Within DFT-HSE06, a defect pair of the oxygen vacancy and a fluorine atom occupying an oxygen lattice site (V_O–F_O) in monoclinic HfO₂ (charge 0, spin 1/2, on the O site with 4 Hf at a mean 2.20 Å and the O site with 3 Hf at a mean 2.08 Å, about C1 symmetry, nucleus: Hf with 6 O at 2.04 to 2.25 Å, 3.29 Å from the atom with the most spin) (remark: hardly checked against measurements for such a metal; the orbital term is left out, and may be large; the isotropic part lacks core polarization) is found to have a principal ¹⁷⁷Hf hyperfine value (smallest in size) of 37.9 MHz, a principal ¹⁷⁷Hf hyperfine value (middle in size) of 41.0 MHz and a principal ¹⁷⁷Hf hyperfine value (largest in size) of 53.9 MHz.